| Compound | Space group | Theory | Remark | Result |
|---|---|---|---|---|
| CaMgInZn2 | F222, no. 22 | DFT (LDA) | - | DOS within ~0.4 eV of EF 0.464 states/eV per atom; CaMg2Zn2–CaIn2Zn2 mixing energy (I4/mmm endmembers as reference) -41.00 meV/atom |
| ZrGe5O3 | P31m, no. 157 | DFT-PBEsol | without LO-TO splitting | top zone-centre optical mode 492 cm-1 |
| TaZr2CN2 | I4mm, no. 107 | r2SCAN+SOC | - | enthalpy of formation -1.39 eV atom⁻¹ |
| ordered Cs0.2Rb0.2Li0.6Br | Cm, no. 8 | DFT-r2SCAN | - | calculated minimum vertical band gap 5.134 eV |